With PBEsol, we obtain for the (010) surface of NbVO5 [Cm] (7.4 Å film) an ionisation energy of 6.94 eV.
With PBE, we obtain for the (11-20) trigonal SnGe4Si surface [P3m1] (6.2 Å layer with hydrogen surface passivation) an ionisation energy of 4.69 eV.
With PBEsol, we obtain for the (010) surface of Ta2O5 [Pmmn] (6.5 Å film) an ionisation energy of 5.65 eV.
Calculations on the (010) monoclinic ordered In0.25Al0.25Ga0.5P surface [Cm] (5.9 Å thick film) with HSE06@PBE yield an ionisation energy of 6.07 eV.
With PBEsol, we obtain for the (100) surface of GeSiO4 [Cmmm] (6.1 Å film) an ionisation energy of 8.20 eV.
Calculations on the (11-20) rhombohedral ordered Si0.5Ge0.5 surface [R-3m] (5.9 Å layer with hydrogen surface passivation) with PBE yield an ionisation energy of 4.76 eV.
Calculations on a sheet of BiSbSeTe2 [R3m] (1 layer) with HSE06@PBE (remark: doubtful) yield an ionisation energy of 5.23 eV.
With PBEsol, we obtain for the (11-20) trigonal B2NP surface [P3m1] (8.7 Å thick film) an ionisation energy of 4.75 eV.
With LDA, we obtain for the (11-20) rhombohedral ordered In0.4Ga0.2Al0.4P surface [R3m] (8.0 Å thick film) an ionisation energy of 5.66 eV.
With PBE, we obtain for the (11-20) rhombohedral ordered PbS0.5Se0.5 surface [R-3m] (8.6 Å thick film) an ionisation energy of 4.70 eV.
With optB88-vdW, we obtain for a 2D form of monoclinic BiSbSe3 [Cm] (N = 2 layers) (remark: doubtful) an ionisation energy of 5.78 eV.
When PbS (Fm-3m) is measured, the ionisation energy is 5 eV (photoemission threshold). Calculations on the (110) B1 PbS surface (10.6 Å thick film) with HSE06 yield an ionisation energy of 4.65 eV.
Calculations on the (110) orthorhombic Li2SiO3 surface [Cmc21] (4.6 Å thick film) with r2SCAN+D4 yield an ionisation energy of 6.80 eV.
Calculations on a 2D form of VCrBr5Cl with MS2 (remark: doubtful) yield an ionisation energy of 6.49 eV.
Calculations on the (11-20) rhombohedral InBP2 surface [R3m] (3.6 Å thick film) with PBEsol yield an ionisation energy of 5.42 eV.
With PBE, we obtain for a 2D form of ordered Sb2Se1.5Te1.5 (remark: doubtful) an ionisation energy of 4.99 eV.
Calculations on the (100) orthorhombic ordered Si0.5Sn0.5 surface [Imm2] (8.4 Å layer with hydrogen surface passivation) with PBE yield an ionisation energy of 4.54 eV.
With PBEsol+D3(BJ), we obtain for the (010) surface of In3GaN4 [Cm] (7.0 Å film) an ionisation energy of 5.40 eV.
With LDA, we obtain for a 2D form of rhombohedral Sc2Se2Te [R3m] (N = 3 layers) (remark: doubtful) an ionisation energy of 5.72 eV.
Calculations on the (11-20) α-GeTe surface [R3m] (6.3 Å thick film) with PBE yield an ionisation energy of 5.00 eV.
With PBE, we obtain for the (100) tetragonal HfO2 surface [P42/nmc] (3.6 Å thick film) an ionisation energy of 6.05 eV.
Calculations on the (0001) surface of ilmenite-type LiNbO3 [R-3] (18.9 Å film) with r2SCAN yield an ionisation energy of 7.01 eV.
Calculations on the (111) surface of diamond cubic Si [Fd-3m] (9.4 Å film, hydrogen-capped) with SCAN yield an ionisation energy of 5.04 eV.
Calculations on the (100) monoclinic GeSi2 surface [C2/m] (11.8 Å layer with hydrogen surface passivation) with optB86b-vdW yield an ionisation energy of 4.71 eV.